monoclinic GaAlO3(100) (space group C2/m, no. 12), 11.7-Å-thick slab by DFT-PBE (remark: doubtful: it includes the strain energy of another functional's geometry) -> surface formation energy 0.77 J/m^2